Computed values

LiRhSe2 [R-3m] / DFT (LDA) (remark: doubtful) / electron effective mass: 0.61 m0
ordered Mg0.5Hg0.5S [R-3m] / r2SCAN+D3(BJ) / hole effective mass (harmonic mean over directions): 1.097 m0
ordered Al0.75Ga0.25O [P1], +2.4% strain applied along the [001] axis / r2SCAN+D3(BJ) / calculated energy band gap: 2.76 eV
Nb3Mo3Al2 [Pmm2] / r2SCAN+D3(BJ)+SOC / density of electronic states g(E) within roughly 0.2 eV on either side of the Fermi level: 0.877 states/eV per atom
Mg2HgCd3S3Te3 [P31m] / SevenNet-l3i5 (machine-learned potential) / atomic volume: 30.3 Å3/atom
L12 Fe3Ga [Pm-3m] / DFT (LDA) / magnetic moment per atom: 1.66 Bohr magnetons per atom
Ag2CdSiSe4 [I-42m] / DFT-r2SCAN / atomic volume: 25.7 Å3/atom
WC-type ZrSe / DFT-PBEsol / E_form: -1.48 eV/atom